{"formula": "rock-salt CaTe", "xc": "PBE", "net spin moment [Bohr magnetons per atom]": 0.00}
{"formula": "SrMnCoP₂", "sg": "P4/nmm, No. 129", "xc": "r²SCAN", "remark": "the magnetic order is undecided", "net spin moment [Bohr magnetons per atom]": 0.13}
{"formula": "NiGa3", "sg": "P-3m1", "xc": "r²SCAN", "net spin moment [Bohr magnetons per atom]": 0.00}
{"formula": "Mn₄Sb₃As", "sg": "P6̄m2, No. 187", "xc": "r²SCAN", "net spin moment [Bohr magnetons per atom]": 1.87}
{"formula": "Ba3W2Mo2O12", "sg": "P-4m2", "xc": "r²SCAN+U", "net spin moment [Bohr magnetons per atom]": 0.00}
{"formula": "Cs₂CoMnO₄", "sg": "I4̄, No. 82", "xc": "r²SCAN+rVV10", "net spin moment [Bohr magnetons per atom]": 0.00}
{"formula": "MoTcN₁₀Cl₄", "sg": "Cm, No. 8", "xc": "r²SCAN+rVV10", "net spin moment [Bohr magnetons per atom]": 0.01}
{"formula": "Mn6RhGa", "sg": "P4/mmm", "xc": "r²SCAN", "net spin moment [Bohr magnetons per atom]": 0.97}
{"formula": "NaNi₂AlO₆", "sg": "P312, No. 149", "xc": "r²SCAN+rVV10", "net spin moment [Bohr magnetons per atom]": 0.00}
{"formula": "Ta5Os3C", "sg": "P63/mcm", "xc": "r²SCAN", "net spin moment [Bohr magnetons per atom]": 0.00}
{"formula": "MgB₂O₄", "sg": "C2/c, No. 15", "xc": "r²SCAN", "net spin moment [Bohr magnetons per atom]": 0.00}
{"formula": "CrVSiO₅", "sg": "C2/c, No. 15", "xc": "r²SCAN+U", "net spin moment [Bohr magnetons per atom]": 0.00}
{"formula": "Sr₄HgSn₂", "sg": "R3̄m, No. 166", "xc": "PBE", "net spin moment [Bohr magnetons per atom]": 0.00}
{"formula": "PbMoSe₃", "sg": "Pma2, No. 28", "xc": "r²SCAN+rVV10", "net spin moment [Bohr magnetons per atom]": 0.00}
{"formula": "CsCuZrTe3", "sg": "Cmcm", "xc": "PBE", "net spin moment [Bohr magnetons per atom]": 0.00}
{"formula": "CsFeMoBr6", "sg": "C2", "xc": "r²SCAN+U", "net spin moment [Bohr magnetons per atom]": 0.00}
{"formula": "MoCr", "sg": "Pm3̄m, No. 221", "xc": "PBE", "net spin moment [Bohr magnetons per atom]": 0.00}
{"formula": "Na₃VS₄", "sg": "P4̄2₁c, No. 114", "xc": "r²SCAN+rVV10", "net spin moment [Bohr magnetons per atom]": 0.00}
{"formula": "LiMg₂AlF₈", "sg": "P312, No. 149", "xc": "r²SCAN", "net spin moment [Bohr magnetons per atom]": 0.00}
{"formula": "MgBeC", "sg": "P6₃/mmc, No. 194", "xc": "r²SCAN+rVV10", "net spin moment [Bohr magnetons per atom]": 0.00}
{"formula": "Na₃GeO₃", "sg": "R3̄, No. 148", "xc": "r²SCAN", "net spin moment [Bohr magnetons per atom]": 0.00}
{"formula": "L10 CrPd", "xc": "PBE", "net spin moment [Bohr magnetons per atom]": 0.00}
{"formula": "Ca₂C₃", "sg": "P2₁/c, No. 14", "xc": "r²SCAN", "net spin moment [Bohr magnetons per atom]": 0.00}
{"formula": "BaSrBi", "sg": "I4/mmm, No. 139", "xc": "r²SCAN+rVV10", "net spin moment [Bohr magnetons per atom]": 0.00}